First-principles data

* Na5PbSb in P4/mmm: the learned potential PET-MAD energy of the lowest competing structure found relative to the crystal (both relaxed with a machine-learned potential only) -44 meV/atom